First-principles data

Zn2InAl3O8 [Cm], neutral Al vacancy (site 2 of 3), 28-atom cell, from the pure elements; DFT (PBE); defect formation enthalpy ΔHf: 10.8 eV